{"compound": "MgGeP2", "space_group": "P-4m2", "system": "Sb substituting for P, 1 in 16", "method": "DFT-PBEsol", "calculated gap between the highest occupied and lowest unoccupied levels [eV]": 0.000}
{"compound": "In3Cu2Co2Sb3", "space_group": "P3m1", "method": "BEEF-vdW", "density of states within about 0.2 eV of the Fermi energy [states/eV per atom]": 0.470}
{"compound": "tetragonal PtIn2 (101) surface", "space_group": "I4/mcm", "system": "6.4 Å film", "method": "DFT-PBEsol", "calculated energy band gap [eV]": 0.0}
{"compound": "Heusler NbCo2Al", "system": "Ni on the Co site, 1 in 16", "method": "optB88-vdW", "remark": "doubtful: it includes the strain energy of another functional's geometry", "substitutional energy [eV]": 0.2}
{"compound": "monoclinic BaPbHgO2Br2 (010) surface", "space_group": "Cm", "system": "8.2 Å film", "method": "DFT-PBEsol", "EA [eV]": 2.6}
{"compound": "Ba2Al", "space_group": "I4/mmm", "system": "Hg substituting for Al, 1 in 9", "method": "r2SCAN+SOC", "remark": "doubtful", "substitutional energy [eV]": -1.2}
{"compound": "BaAu2AgGa", "space_group": "I-4m2", "system": "neutral Au vacancy, 25-atom cell", "method": "HISS", "density of states within about 0.4 eV of the Fermi energy [states/eV per atom]": 0.394}
{"compound": "monoclinic ScBi2AlO6", "space_group": "P21/c", "method": "DFT-r2SCAN", "volume per atom [A^3/atom]": 12}